r2SCAN gives Ba5PdN (space group C2/c) a plasma frequency of 1.23 eV, a rms Fermi velocity of 2.35 ×10⁵ m/s, a resistivity times mean free path of 80.6 ×10⁻¹⁶ Ω m², a lowest plasma frequency of 1.11 eV, a highest plasma frequency of 1.32 eV and a resistivity times mean free path along best axis of 72.1 ×10⁻¹⁶ Ω m².

r2SCAN predicts that Sr2InIrO6 (space group P21/c) has a nearest neighbours (Ir–O) of 1.93 Å, a nearest neighbours (In–O) of 2.13 Å and a nearest neighbours (Sr–O) of 2.48 Å.

r2SCAN with spin–orbit coupling predicts that C$_{21}$H$_{15}$F$_2$NO (space group P2$_1$) has a r2SCAN gap with the coupling of 3.13 eV.

r2SCAN predicts that Sc2Mn3Ir (space group C2/m) has a log moment slope with log volume of 1.27 and a hydrostatic bulk modulus of 99.7 GPa.